{"compound": "gas-phase reaction Sc(Me-amd)Cp2 → Sc(CH3)Cp2 + CH3NCNCH3", "system": "Me-amd: N,N'-dimethylacetamidinate", "method": "ωB97M-V//PBE0-D3(BJ)", "remark": "this method missed its lab check on main-group barriers; the saddle lies below the separated products; a bond opens before this saddle, over an unknown barrier", "activation enthalpy at 298 K (one step) [kJ/mol]": 245.3}
{"compound": "initially bare AlN(10-10), after adsorbing 2.2 F per nm²", "system": "reaction F(g) → F(surface), 0.93 nm² cell", "method": "RPBE//r²SCAN+rVV10", "remark": "not checked against measurements", "mean reaction energy (from zero up to this coverage) [eV]": -4.50}
{"compound": "amorphous InGaZnO4 (cooled at 270 K/ps)", "system": "In atom (bonded to 5 O at 2.06 to 2.22 Å), defect-free, quenched sample 2", "method": "HSE06 on r²SCAN geometries", "remark": "such values missed their lab check, which had only other elements; a learned potential made the glass", "quadrupole coupling C_Q of ¹¹⁵In [MHz]": 269}
{"compound": "[CoI(H2O)5]⁺(aq)", "system": "octahedral, S = 3/2", "method": "B3LYP-D4/C-PCM with 12 explicit outer waters", "mean bond length from Co to I [Å]": 2.882, "mean bond length from Co to water [Å]": 2.139, "number of hydrogen bonds donated to the outer waters": 9, "number of hydrogen bonds accepted from the outer waters": 5}